Computed values

Sr5Ge2Sb in Fmmm, neutral Ge_Sb center, 32-atom cell, from the pure elements
functional: PET-OMat-S (machine-learned potential)
formation energy: 1.22 eV

Ni4Cu4Zn in I4/mmm, (001) slab, 3.6 Å film
functional: PET-OMat-S (machine-learned potential)
surface energy: 1.87 J/m²

PtCu3 in Pm-3m, Sb_Cu center, 1 in 24
functional: mTASK
density of states within about 0.4 eV of the Fermi level: 0.272 states/eV per atom

Si2CGe in Pmc21, Pb_Si center (site 1 of 4), 1 in 16
functional: r²SCAN
remark: doubtful: the cell, or its vacuum, may be too small for this result
substitution energy: 2.11 eV